Simulation summary

Ca$_5$P$_8$ [C2/m], $\mathrm{La_{Ca}}$ center (site 1 of 3), 1 in every 10 substituted
functional: PET-OMat-S (machine-learned potential)
substitution energy: -0.36 eV

MoLiS$_2$ [P$\bar{1}$], neutral $\mathrm{V_{S}}$ center (site 2 of 4), 32-atom supercell, referenced to the pure elements
functional: r2SCAN+rVV10
defect formation energy: 4.22 eV